{"compound": "Sc4ZrCu5", "space_group": "P4/mmm", "system": "(101) surface, 12.6 Å film", "method": "r²SCAN", "surface energy [J/m2]": 1.76}
{"compound": "Ga8RuU2", "space_group": "P4/mmm", "method": "TM", "remark": "not the ground state", "density of states within about 0.4 eV of the Fermi level [states/eV per atom]": 0.790, "spin polarisation near the Fermi level [%]": 27.43, "largest spin moment on one atom [μB]": 1.938}
{"compound": "Ti2NbSb", "space_group": "P4/mmm", "system": "(110) surface, 7.3 Å film", "method": "r²SCAN", "calculated band gap [eV]": 0.00}
{"compound": "FeMnSi2", "space_group": "P2_1", "system": "(100) facet, thickness t = 4.4 Å", "method": "r²SCAN", "magnetic moment [μB/atom]": 1.20}
{"compound": "Al2NiY", "space_group": "Cmcm", "method": "vdW-DF3-opt2", "volume [Å³/atom]": 17.5}
{"compound": "RuMgBa2O6", "space_group": "Fm-3m", "system": "molybdenum atom occupying a ruthenium lattice site (Mo_{Ru}), on 1 of 4 sublattice sites", "method": "PBEsol", "remark": "not the ground state", "substitution energy [eV]": -5.01}
{"compound": "BaCa3Pd2O6", "space_group": "C2", "method": "PBEsol", "remark": "doubtful: the cell and its end members may not have kept one structure", "energy of mixing from Ba2PdO3 and Ca2PdO3 in the Immm structure [meV/atom]": 35.06}
{"compound": "ZnCa2O3", "space_group": "Immm", "method": "r2SCAN+D3(BJ)-ATM", "formation energy [eV/atom]": -2.66}
{"compound": "CoY2Si2", "space_group": "C2/m", "method": "PBEsol+DMFT", "largest lasting moment of a d shell in the paramagnet [μB]": 0.274, "largest instantaneous moment of a d shell [μB]": 1.434, "mass enhancement of the quasiparticles": 1.200}
{"compound": "CaLaCuGa", "space_group": "F-43m", "system": "(110) surface, 7.7 Å film", "method": "HSE06", "density of states within about 0.2 eV of the Fermi level [states/eV per atom]": 0.464}
{"compound": "Bi2InY", "space_group": "P4/mmm", "system": "(110) facet, thickness t = 8.8 Å", "method": "WC", "remark": "doubtful", "density of states within about 0.2 eV of the Fermi level [states/eV per atom]": 0.519}
{"compound": "Hg4Cd2Se3S3", "space_group": "P1", "method": "SOGGA11", "formation energy [eV/atom]": -0.34}